| Crystal | Symmetry | System | Theory | Remark | Result |
|---|---|---|---|---|---|
| dried amorphous SiO2, with strained, exposed Si and 1.4 free OH per nm² | - | C atom (in C4H10N; bonded to 3 H and C; one of 2 alike) of reacted SiH2(NEt2)2 (split into C4H12NSi (on O) and C4H10N (on Si)), coverage 0.69 per nm² | r2SCAN+rVV10 | one small patch, and a learned potential made the glass; the surface is metastable, as it has a lower form; other products may be lower | bond length C-H 1.09 Å; bond length C-C 1.52 Å; height above the adsorbate-free surface's top heavy atom 0.4 Å |
| amorphous 4:1:1 indium-gallium-zinc oxide | - | O atom (bonded to 4 In; 2.94 Å from the defect) at an O vacancy holding two H (charge +2; as one H on metal and a hydroxyl; the missing O was bonded to 3 In and 1 Zn; nearest metals Zn at 1.9 Å, In at 2.1 Å, In at 2.2 Å, In at 2.4 Å and In at 3.6 Å) | DFT-r2SCAN | such values missed their lab check; a learned potential made the glass | quadrupole coupling C_Q of ¹⁷O 1.86 MHz; field-gradient asymmetry η 0.45 |
| gaseous H2NS | - | name: aminosulfanyl radical | ωB97M-V//ωB97X-D3(BJ) | not checked against measurements | adiabatic electron affinity 1.05 eV |
| a-Ta2O5 | - | reaction Ta-O + HF → Ta-F + H-O of one molecule with one Ta-O bond, one site picked for a low-lying product, d(Ta–O) = 1.89 Å, ∠Ta–O–Ta = 151°, attacked Ta bound to 6 O, leaving O to 2 Ta | r2SCAN on r2SCAN+rVV10 geometries | the same calculation in r2SCAN+rVV10 missed its lab check on reaction energies; a learned potential made the glass; other bonds change too; the search is unsure in glasses with a metal; the molecule splits at another bond first; the attacked bond doesn't fully break | reaction energy (from the free gas and the empty glass, negative if favourable) -1.20 eV |
| gaseous CdS⁺ | - | doublet, cation of: cadmium monosulfide | ωB97X-D3(BJ) | - | zero-point energy 0.023 eV; harmonic wavenumber 366 cm-1 |
| Σ21 (4-21)[11-2] symmetric tilt grain boundary in L12 Al3Sc | - | - | DFT-r2SCAN | not checked against measurements | grain boundary energy 1.068 J/m²; excess volume per area 0.47 Å |
| isolated Sc⁰–La⁰ atom pair | - | energies in the center-of-mass system, collision at zero impact parameter, lowest state found | scalar-relativistic LDA | not checked against measurements | distance of closest approach (at 1000 eV) 0.607 Å; distance of closest approach (at 3000 eV) 0.4275 Å |
| bare Ru(0001) surface | - | C atom (bonded to 3 H and Si; one of 3 alike) of intact adsorbed SiMe3(NMe2), at a coverage of 0.99/nm² | PBEsol ΔSCF on r2SCAN+rVV10 geometries | not checked against measurements; the hole is probably overscreened in this small cell; a charge-transfer final state, so the main line may lie higher | core-level C 1s binding-energy shift (relative to C bonded to 3 H and Si in gaseous SiMe3(NMe2), after adding the adsorbate-free surface's work function) 0.47 eV |
| AlN(0001), with NH2 on three in four of the top Al atoms and NH3 on the rest | - | reaction Mo(CO)6 → Mo(CO)5* + CO, 1.00 nm² cell, gas at 10 Pa | transition-state theory on r2SCAN+rVV10 | not checked against measurements; the polar slab has an unscreened field | Arrhenius activation energy of desorption of the gaseous product (250 °C) 0.10 eV; log10 of the prefactor of desorption of the gaseous product in s⁻¹ (250 °C) 13.7; log10 of the rate constant of desorption of the gaseous product in s⁻¹ (250 °C) 12.7 |
| Mg,O-codoped wurtzite Al0.67Sc0.33N with 4.17% of the cation sites occupied by Mg and 4.17% of the anion sites by O | - | 0 GPa, Al30Sc16Mg2N46O2 quasirandom supercell, single configuration | DFT-r2SCAN | the same calculation in r2SCAN+rVV10 missed its lab check | electromechanical coupling kt² 24.6 % |
| 4H-SiC | P63mc | B on Si's site next to interstitial C, 4H polytype, charge 0, spin 1/2, on the hexagonal site of Si, about Cs symmetry, nucleus: B with 3 C at 1.46 to 1.58 Å, part of the defect, 1.46 Å from the atom with the most spin | DD-PBE0 on HSE06 geometries | - | isotropic ¹¹B hyperfine coupling a -22.3 MHz; axial ¹¹B hyperfine coupling b (A∥ = a + 2b) -1.64 MHz; quadrupole coupling eQVzz/h of ¹¹B 5.25 MHz; net spin on the atom (in its Voronoi cell) -0.003 electrons |
| bare Cu(111) surface | - | intact adsorbed AlBr3, at a coverage of 1.14/nm² | r2SCAN on r2SCAN+rVV10 geometries | - | work function with the adsorbate 5.20 eV |
| Co/Si-terminated CoSi2(110) with adsorbed SiHN(CH3)2 | - | - | rev-vdW-DF2 | - | shortest bond from adsorbate Si to surface Co 2.23 Å; shortest bond from adsorbate Si to surface Si 2.53 Å; C-N bond length within the adsorbate 1.46 Å; N-Si bond length within the adsorbate 1.72 Å; Si-H bond length within the adsorbate 1.49 Å |
| amorphous Al2O3 with 7.2 OH per 100 Å² of surface | - | reaction [C2H3O2]* + Ru(EtCp)2 → EtCp* + [C2H3O2]Ru(EtCp)* (Ru(EtCp)2 = bis(ethylcyclopentadienyl)ruthenium) at a full inhibitor layer of acetic acid (bound by AcOH + OH* → C2H3O2* + H2O; 5.4 per nm²), less one molecule per cell,, 1.11 nm² surface unit cell, gas-phase pressure of 10 Pa | transition-state theory on rev-vdW-DF2//r2SCAN+rVV10 | not checked against measurements; from a constrained structure, not a true saddle; one patch of a glass that a learned potential made; the reference layer relaxed to a lower form; the slab has a lower form; with estimated vibrations | log10 of the rate constant of the reaction from the adsorbed state in s⁻¹ (250 °C) -29.4 |
| gas-phase reaction BH2Et → BH2 + Et | - | - | r2SCAN-D4//PBE0-D3(BJ) | not checked against measurements | bond dissociation enthalpy at 298 K 396.8 kJ/mol |
| zincblende cadmium sulphide | F-43m | Cr_i center | r2SCAN with HSE06 band edges | a lower state may be missing; such peaks were too low in GaN | emission peak if radiative (hole capture at charge +1) 0.62 eV |
| Ge-alloyed polar Pca2₁ Hf0.25Zr0.75O2 with Ge on 6.25% of cation sites | - | zero stress, single Zr23Hf7Ge2O64 SQS, single domain, axis 1 ∥ long axis, axis 3 ∥ P (fluorite reference) | DFT-HSE06 | not checked against measurements | elastic constant C44 81 GPa; elastic constant C55 48 GPa; elastic constant C66 95 GPa |
| clean C54-TiSi2(001) | - | reaction Hf(NMe2)4 → C8H23HfN4* + H* (by C-H scission; Hf(NMe2)4 = tetrakis(dimethylamido)hafnium) at a full inhibitor layer of butylphosphonic acid (bound by BuPO3H2 → PC4H10O3* + H*; 3.8 per nm²), less one molecule per cell,, in-plane cell area 1.57 nm² | r2SCAN+rVV10 | the slab has a lower form | reacting C-H distance at the transition state 1.65 Å; reacting H-Ti distance at the transition state 2.01 Å; reacting C-Si distance at the transition state 4.07 Å |
| magnesium- and hafnium-codoped wurtzite AlN, with 16.7% and 16.7% of cation sites occupied, respectively | - | (0001) layer biaxially strained by -2%, one Al32Mg8Hf8N48 quasirandom cell, no configurational averaging | DFT-PBEsol | not checked against measurements | lattice constant a 3.179 Å; lattice constant c 5.137 Å |
| clean TiN(100) | - | inhibitor layer of pivalic acid (bound by tBuCOOH → C5H9O2* + ½ H2), in-plane cell area 1.78 nm² | optB88-vdW//r2SCAN+rVV10 | r2SCAN+rVV10 missed its lab check on layers' densities and losses; its electronic state is in doubt | reaction energy per added molecule (from 3.4 to 3.9 per nm²) -0.85 eV; reaction energy per added molecule (from 3.9 to 4.5 per nm²) 0.36 eV |
| OH-terminated m-HfO2(-111) (terminal OH: 2.3 nm⁻², bridging OH: 2.3 nm⁻²) | - | surface Hf atom (bonded to 6 O, and to N of the adsorbate; 1.6 Å below the adsorbate-free surface's top heavy atom) beside intact adsorbed pyridine, at a coverage of 0.76/nm² | r2SCAN+rVV10 | - | shortest bond length Hf-O 2.05 Å; longest bond length Hf-O 2.23 Å; bond length Hf-N (to the adsorbate) 2.41 Å |
| bilayer SnSe2 (antiparallel, AbC AcB stacking) | - | site order: bottom to top, uppercase = anion | rev-vdW-DF2 | not checked against measurements; sensitive to the choice of valence shells | interlayer spacing between the facing atomic planes 2.888 Å |
| surface step HF* -> F* + H* on MnP-type RhSi (011), Si-terminated, in the b < a < c axis setting | - | - | harmonic transition-state theory on RPBE//rev-vdW-DF2 | - | log10 of the forward rate constant in s⁻¹ (200 °C) 9.5; log10 of the forward rate constant in s⁻¹ (300 °C) 9.8; log10 of the forward rate constant in s⁻¹ (400 °C) 10.1; log10 of the backward rate constant in s⁻¹ (300 °C, per site at unit coverages) -2.1; log10 of the reaction probability per collision from the gas (300 °C) -3.1 |
| gas-phase reaction WCl5 + SiH3OSiOSiH3 → W(SiCl(OSiH3)2)Cl4 | - | second reactant: a molecular model of a twofold Si, which is a silylene; surface modeled: silica | ωB97X-D3(BJ) | the new group bends back onto the metal, which a surface may not allow; the bond is only partly broken in the product | Hirshfeld charge on the W in the product 0.36 e; Hirshfeld charge on the Si at the reaction site in the product 0.42 e |